Calculated properties

[HISS] hexagonal Ba1 Pt1 in P63/mmc, No. 194: calculated band gap Eg = 0.00 eV
[HSE06] orthorhombic N5 Nb3 W1 Zr1 in Imm2, No. 44: calculated band gap Eg = 0.00 eV
[PBEsol+DMFT] trigonal C1 Mo1 Nb1 Sn1 in P-3m1, No. 164: calculated band gap Eg = 0.00 eV
[WC] rhombohedral As2 K2 Li1 Rb3 in R-3m, No. 166, on the lattice of Rb3K2LiSb2 (remark: doubtful: the gap is so narrow that the bands may be crossed or inverted): calculated band gap Eg = 0.11 eV
[evGW@r2SCAN] orthorhombic Ba1 Ca1 O6 Ti2 in Pmm2, No. 25, +1.2% biaxial strain in the (100) plane: calculated band gap Eg = 5.23 eV
[SCAN] hexagonal Al3 Au2 Hf3 Ir1 in P-62m, No. 189, at 4 GPa: calculated band gap Eg = 0.00 eV
[rMS-RPBEl] Na2NiS2 in Ibam (remark: not the ground state): calculated band gap Eg = 0.00 eV
[rev-vdW-DF2] trigonal Ga2 Ge2 S5 in P-3m1, No. 164, -2.4% biaxial strain in the (0001) plane: calculated band gap Eg = 0.00 eV